Calculated properties

NiAl (space group Pm-3m), vacancy-mediated La diffusion, occupying the Ni lattice site, associated with a missing Ni atom by r²SCAN (remark: not checked against measurements; may not be converged with the cell's size; the host rearranges differently round the pair and the lone vacancy; in the lowest pair an atom of Al has filled the Ni vacancy and left its own site empty) -> solute-vacancy binding energy (positive if they attract) 1.28 eV
4H-SiC (space group P6_3mc), Mg-on-Si substitution adjacent to a vanadium-on-Si substitution, 4H polytype, charge +1, spin 1, on the hexagonal site of Si and the quasi-cubic site of Si, about Cs symmetry, nucleus: Si with 4 C at 1.85 to 1.88 Å, 1.85 Å from the atom with the most spin, mean of 2 alike by HSE06 -> net spin on the atom (in its Voronoi cell) 0.003 electrons, net s spin on the atom (in its PAW sphere) -0.003 electrons, net p spin on the atom (in its PAW sphere) -0.004 electrons, net d spin on the atom (in its PAW sphere) 0.009 electrons
OsAl (space group Pm-3m), Ru migration by the vacancy mechanism, on Al's site, paired with a vacancy of Al by PBEsol on r²SCAN geometries (remark: the same calculation in r2SCAN missed its lab check; an upper bound) -> activation energy of diffusion at a fixed vacancy concentration 3.68 eV
cubic Y2O3 (space group Ia-3), Si–H complex (Si_Y–H_i), charge +2, on the Y site with 6 O at 2.25 to 2.33 Å, atom: Si with 4 O at 1.68 to 1.69 Å, part of the defect by r²SCAN -> Bader charge of Si (ground state) 3.16 e
amorphous In-Ga-Zn oxide (In:Ga:Zn = 10:1:1), O atom (bonded to 3 In; 2.68 Å from the defect) at an O vacancy holding one H (charge -1; as H on metal; the missing O was bonded to 3 In and 1 Zn; nearest metals In at 2.1 Å, In at 2.1 Å, Zn at 2.2 Å, In at 2.6 Å and Zn at 3.7 Å) by LAK on r²SCAN geometries (remark: such values missed their lab check; a learned potential made the glass; it may ionize in a larger cell; metals trap two of the electrons, and in HSE06 such forms are almost never as stable as charge +1) -> quadrupole coupling C_Q of ¹⁷O 5.27 MHz
Si-I, C–Te complex (CSi–TeSi), lowest formation energy configuration for each q by r²SCAN -> lowest principal value of the elastic dipole (positive if it expands the crystal) (charge +1, Fermi level at the valence band top) -8.5 eV, middle principal value of the elastic dipole (positive if it expands the crystal) (charge +1, Fermi level at the valence band top) -8.5 eV, highest principal value of the elastic dipole (positive if it expands the crystal) (charge +1, Fermi level at the valence band top) 7.4 eV
MoO2Br2(ads) → MoOBr2(ads) + O(ads) on Mo3Si(110) (Si termination, Cl precoverage 7.4 nm⁻²), in-plane cell area 1.35 nm² by harmonic transition-state theory on RPBE//rev-vdW-DF2 (remark: the saddle has no imaginary mode on a rigid slab; the layer rearranges into a higher form than its reference, and a lower one may exist; may be too fast, as any rise to the separated fragments isn't counted) -> log10 of the reaction probability per collision from the gas (300 °C, if the layer doesn't block it) -25.1
amorphous InGaO_x (In/Ga = 3/1), In atom (neighbours O at 2.09, 2.18, 2.21, 2.34 and 2.43 Å; H at 1.74 Å; nearest metal Ga at 3.11 Å; 1.74 Å from the defect) at interstitial H (charge -1; as H on metal; nearest metals In at 1.7 Å, In at 2.1 Å, In at 2.9 Å, Ga at 3.0 Å and In at 3.6 Å) by r²SCAN ΔSCF (remark: not checked against measurements; a learned potential made the glass; usually not the lowest form at this charge; includes a lasting rearrangement of the glass; without the cell's charged background, about 0.2 eV higher per unit of positive charge) -> core-level In 3d binding-energy shift (relative to its element's mean in the defect-free film) -0.10 eV
MoOCl3 on Mo(110) with 10.7 preadsorbed H atoms per nm², in-plane cell area 1.12 nm² by r²SCAN+rVV10//rev-vdW-DF2 (remark: the same calculation in rev-vdW-DF2 missed its lab check on clean surfaces; it may split as it lands; an adsorbed state may be short-lived) -> change in adsorption energy from the clean surface (positive if weaker) 1.08 eV
16-formula-unit rock-salt MgO supercell with 4 B_Mg and 2 V_Mg, lowest-energy configuration found, relaxed to zero stress, space group Cm by DD-PBE0 on r²SCAN+rVV10 geometries (remark: not checked against measurements; the rock-salt cell is partly reconstructed) -> theoretical band gap 8.00 eV
bare InP(110), O atom (bonded to O, and to P of the surface) of intact adsorbed O2, coverage 0.68 per nm² by r²SCAN ΔSCF on r²SCAN+rVV10 geometries (remark: not checked against measurements; a bond of the surface opens) -> initial-state part of the O 1s shift (relative to O bonded to 2 H in gaseous H2O) 2.19 eV
protolysis reaction RuF5(g) + CH3CH(CH3)OH(g) → Ru(CH3CH(CH3)O)F4(g) + HF(g) by ωB97M-V//ωB97X-D3(BJ) (remark: this method missed its lab check on transition metals' reaction enthalpies) -> reaction enthalpy at 298 K -77.5 kJ/mol, Gibbs energy of reaction at 100 °C and 1 bar -67.1 kJ/mol, Gibbs energy of reaction at 200 °C and 1 bar -63.7 kJ/mol, Gibbs energy of reaction at 300 °C and 1 bar -60.5 kJ/mol, Gibbs energy of reaction at 400 °C and 1 bar -57.3 kJ/mol
gaseous NbCl3, name: niobium trichloride by G0W0@ωB97X-D3(BJ)//ωB97X-D3(BJ) (remark: not checked against measurements) -> binding energy of occupied level 1 (counted from the highest, with levels of like energy grouped) 8.3 eV, binding energy of occupied level 2 (counted from the highest, with levels of like energy grouped) 9.0 eV, binding energy of occupied level 3 (counted from the highest, with levels of like energy grouped) 11.9 eV, binding energy of occupied level 4 (counted from the highest, with levels of like energy grouped) 12.3 eV, binding energy of occupied level 5 (counted from the highest, with levels of like energy grouped) 12.6 eV, binding energy of occupied level 6 (counted from the highest, with levels of like energy grouped) 12.7 eV
bare In0.5Ga0.5As(110), N atom (bonded to 2 C and Si, and to In of the surface) of intact adsorbed SiMe2(NMe2)2, coverage 0.69 per nm² by HSE06 ΔSCF on r²SCAN+rVV10 geometries (remark: not checked against measurements; the alloy is an ordered stand-in) -> core-level N 1s binding-energy shift (relative to N bonded to 2 C and Si in gaseous SiMe2(NMe2)2) 0.38 eV
amorphous SiO2 surface with 4.1 OH groups per nm², those unreacted O-H bonds that were held in place (3 per cell) around the step O-H* + O-SiH3* → (O)2SiH2* + H2 (earlier: SiH3(NiPr2) binds at O-H and loses NiPr2 as HNiPr2), in-plane cell area of 1.5 nm² by finite-field PBEsol (remark: not checked against measurements; one small patch, and a learned potential made the glass; the product may have lower forms; each bond is taken as a local mode) -> summed infrared intensity of their stretches (after the step, field normal to the surface) 50 km/mol
aqueous-phase scission of the zirconium–oxygen bond in Zr(OH)3-OZr(OH)3 (a molecular model for ZrO2) by H3PO4, explicit solvation by 2 extra H2O, etchant conc. 1 M, alternate mechanism to the lowest found, via initial addition of the new ligand to the metal by ωB97M-V/C-PCM//B3LYP-D4 (remark: this method missed its lab check; the metal has fewer neighbors than in many solids, so may react far more easily than its film; the metal may hold too few waters; ωB97M-V's barriers on metals are below measured ones; forms with a further bridge, which can be much lower, were left out) -> Gibbs energy barrier at 25 °C (largest rise from the reactants or any minimum reached first) 96.5 kJ/mol